Simulation summary

| formula | symmetry | system | method | remark | net spin moment [μB per atom] | experimental value |
|---|---|---|---|---|---|---|
| Co2PdAl3 | P4/mmm, tetragonal | (110) surface plane, 7.9 Å film | hybrid DFT (HSE06) | - | 0.38 | - |
| RhCo2Ni2Al5 | P4/mmm | (110) surface, 4.0 Å film | DFT (r2SCAN) | doubtful | 0.28 | - |
| V2GeO6 | C2/m, monoclinic | - | DFT (r2SCAN) | - | 0.22 | - |
| MnPd2O6 | P-31m, trigonal | sheet, 2 layers | DFT (r2SCAN) | - | 0.33 | - |
| Ni4Cu5 | I4/mmm, tetragonal | - | r2SCAN+rVV10 | - | 0.20 | - |
| cubic SrRuO3 | - | - | HISS | - | 0.40 | SrRuO3 (orthorhombic perovskite, Pnma): saturation moment per atom = 0.28 μB |
| DySI | Pmmn | - | HSE06+D3(BJ) | not the ground state | 1.67 | - |
| BiMnO3 | Pnma | (100) surface, 8.4 Å film | HISS | - | 0.80 | - |
| Sr2Cu2CoO2Se2 | I4/mmm, tetragonal | (100) surface plane, 7.8 Å film | DFT (PBEsol) | - | 0.25 | - |
| Co3Ni2 | R-3m, rhombohedral | (11-20) surface plane, 4.9 Å film | DFT (r2SCAN) | - | 1.45 | - |
| La3Fe2N3P2 | I4/mmm, tetragonal | (100) surface plane, 3.8 Å film | DFT (r2SCAN) | - | 0.47 | - |
| Fe2Ge | I4/mmm, tetragonal | (101) surface plane, 11.3 Å film | HISS | - | 1.96 | - |
| RhCo3 | P63/mmc | - | MS-PBEl | - | 1.53 | - |
| TiFePt2 | I4/mmm, tetragonal | (100) surface plane, 7.7 Å film | DFT-LDA | doubtful | 0.56 | - |
| Fe5Ni | - | (010) film, about 15 Å thick ({110} on the underlying cubic axes), with Ru for the outermost Fe | DFT (PBEsol) | doubtful | 0.35 | - |
| CdCo2F6 | P-31m, trigonal | - | LDA+U | - | 0.67 | - |
| TaCo4Ga3 | I4/mmm, tetragonal | (100) surface plane, 8.2 Å film | HISS | - | 0.64 | - |
| Ba3NiO4 | R-3c | - | SCAN+rVV10 | - | 0.25 | - |
| monoclinic MnGeO3 | - | (001) surface plane, 5.2 Å film | DFT-LDA | not the ground state | 1.00 | - |
| inverse Heusler Fe2CoGe | - | (110) surface plane, 4.0 Å film | DFT (r2SCAN) | - | 1.88 | - |
| Co8N | Fm-3m | (111) surface, 4.1 Å film | hybrid DFT (HSE06) | doubtful: the cells may be in different spin or electronic states, so their differences needn't come from the stated change | 1.69 | - |
| Re2Pd5Cu | I4/mmm, tetragonal | - | DFT (PBEsol) | doubtful | 0.19 | - |
| MnCu4In | P63mc, hexagonal | (10-10) surface plane, 8.4 Å film | DFT (PBEsol) | - | 0.66 | - |
| HfVO4 | C2/m, monoclinic | (100) surface plane, 18.1 Å film | hybrid DFT (HSE06) | - | 0.17 | - |